First-principles data

compound & symmetry & system & theory & remark & result \\
\hline
Ge (germanium) & Fd$\bar{3}$m & Ge-site Ga at a perfect (undissociated) screw dislocation, Burgers vector 1/2⟨110⟩, line along ⟨110⟩, core structure: glide set, reconstructed with a double period, one defect per 16.1 Å of line & DFT-r2SCAN & this method missed its lab check in Si; the clean dislocation would itself be charged & defect–dislocation interaction energy at defect charge q = -1, with attraction counted as positive 0.15 eV \\
Si (silicon) & Fd$\bar{3}$m & lead impurity on a silicon site at a pure-edge Lomer dislocation, Burgers vector 1/2⟨110⟩, line along ⟨110⟩, glide plane (001), core structure: 5/7 ring, one defect per 15.4 Å of line & DFT-r2SCAN & this method missed its lab check; the crystal between the cell's cores is strongly sheared & defect–dislocation interaction energy at defect charge q = 0, with attraction counted as positive 1.25 eV \\
SiC (silicon carbide) & P6$_{3}$mc & silicon interstitial at the 90-degree C-core basal-plane Shockley partial, 4H polytype, Burgers vector 1/3⟨1-100⟩, line along ⟨11-20⟩, glide plane (0001), core structure: glide set, with the double-period reconstruction, one defect per 12.3 Å of line & HSE06 on r2SCAN geometries & the same calculation in r2SCAN missed its lab check in Si & defect–dislocation binding energy at E$_{F}$ = E$_{V}$ + 0.49 eV, positive for attraction 4.37 eV; defect–dislocation binding energy at E$_{F}$ = E$_{V}$ + 2.91 eV, positive for attraction 7.44 eV \\
GaAs (gallium arsenide) & F$\bar{4}$3m & carbon on the arsenic sublattice at the As-core Lomer dislocation, Burgers vector 1/2⟨110⟩, line along ⟨110⟩, glide plane (001), core structure: 5/7 ring, one defect per 16.0 Å of line & dielectric-dependent r2SCAN hybrid on r2SCAN geometries & the same calculation in r2SCAN missed its lab check in Si; includes the potential of a charged line, which depends on the cell; the crystal between the cell's cores is strongly sheared & defect–dislocation interaction energy at defect charge q = -1, with attraction counted as positive 1.50 eV \\
GaN (gallium nitride) & P6$_{3}$mc & arsenic on the nitrogen sublattice at a threading edge dislocation with b = 1/3⟨11-20⟩, Burgers vector 1/3⟨11-20⟩, line along [0001], glide plane (1-100), core structure: 5/7 ring, one defect per 10.4 Å of line & HSE06 on r2SCAN geometries & the same calculation in r2SCAN missed its lab check in Si & defect–dislocation binding energy at E$_{F}$ = E$_{V}$ + 1.6 eV, positive for attraction 3.24 eV; defect–dislocation binding energy at E$_{F}$ = E$_{V}$ + 2.8 eV, positive for attraction 2.63 eV \\